Computed values

BaAsF5 [Pbcm, No. 57] / r²SCAN / second-order elastic constant C11 45.7 GPa / second-order elastic constant C12 14.2 GPa / second-order elastic constant C13 19.8 GPa / second-order elastic constant C22 40.2 GPa / second-order elastic constant C23 15.1 GPa / second-order elastic constant C33 57.7 GPa
TiNb6Mo2 [C2/m] / r²SCAN / ρλ product along the least favorable axis 10.6 ×10⁻¹⁶ Ω m²